chalcopyrite ZnSiP₂, manganese replacing silicon (Mn_Si), 1 of 10 replaced by WC -> net spin moment of the cell 3 μB, largest spin moment on one atom 3.206 μB
SiP₂O₇ in P2₁/c, bismuth replacing silicon (Bi_Si), 1 of 4 replaced by BLYP -> net spin moment of the cell 0.994 μB, largest spin moment on one atom 0.211 μB
epsilon-Al₈Fe₅, chromium replacing iron (Cr_Fe) (13-fold site), 1 of 10 replaced by MS-PBEl (remark: doubtful) -> net spin moment of the cell 16.12 μB
triclinic CaGe₂O₅, niobium replacing calcium (Nb_Ca), 25% Nb-doped by DFT-PBEsol (remark: doubtful: the moment doesn't fit the electron count, so bands are partly filled on this k-mesh) -> net spin moment of the cell 1.994 μB, largest spin moment on one atom 1.059 μB
HNiOF in R3m, palladium replacing nickel (Pd_Ni), 1 of 7 replaced by DFT-PBEsol (remark: doubtful: the run may have ended in a false, metastable or unconverged electronic or spin state) -> net spin moment of the cell 10 μB
VSn2Pt2Se10 in P-3m1, neutral V interstitial, 45-atom cell by HSE06+D3(BJ) -> net spin moment of the cell 7.776 μB, largest spin moment on one atom 2.150 μB
TiMnF₆ in Fm-3m, oxygen replacing fluorine (O_F), 1 of 24 replaced by BEEF-vdW -> net spin moment of the cell 19 μB, largest spin moment on one atom 4.577 μB
ScNaP₂S₆ in Fdd2, hafnium replacing scandium (Hf_Sc), 1 of 4 replaced by DFT-r2SCAN -> net spin moment of the cell 1 μB, largest spin moment on one atom 0.365 μB
MnPbNa₂Cl₆ in R3, selenium replacing chlorine (Se_Cl) (site 1 of 2), 1 of 24 replaced by DFT (LDA) -> net spin moment of the cell 19 μB, largest spin moment on one atom 4.761 μB
SiSSe in P-1, arsenic replacing sulfur (As_S), 1 of 12 replaced by r²SCAN+rVV10 -> net spin moment of the cell 1 μB, largest spin moment on one atom 0.384 μB
Cd2Zn2SSe3 in P3m1, Bi substituting for Se (next to 4 Zn), 1 in 12 by TASK (remark: doubtful: the moment doesn't fit the electron count, so bands are partly filled on this k-mesh) -> net spin moment of the cell 0.800 μB, largest spin moment on one atom 0.263 μB
pyrochlore V₂Y₂O₇, bismuth replacing yttrium (Bi_Y), 1 of 8 replaced by HSE12s -> net spin moment of the cell 8 μB, largest spin moment on one atom 0.904 μB
CdAg₂GeS₄ in Pmn2₁, molybdenum replacing silver (Mo_Ag), 1 of 8 replaced by r²SCAN+D3(BJ) -> net spin moment of the cell 1 μB, largest spin moment on one atom 0.566 μB
Ag₂MgGeO₄ in I-4, gold replacing magnesium (Au_Mg), 1 of 4 replaced by AM05 (remark: doubtful: the moment doesn't fit the electron count, so bands are partly filled on this k-mesh) -> net spin moment of the cell 0.868 μB, largest spin moment on one atom 0.177 μB
CuSiO₃ in Pmma, phosphorus replacing silicon (P_Si), 25% P-doped by DFT-r2SCAN (remark: not the ground state) -> net spin moment of the cell 3 μB, largest spin moment on one atom 0.554 μB
VB₂F₈ in C2/m, oxygen replacing fluorine (O_F) (site 3 of 3), 3.12% O-doped by rVV10 -> net spin moment of the cell 11 μB, largest spin moment on one atom 2.406 μB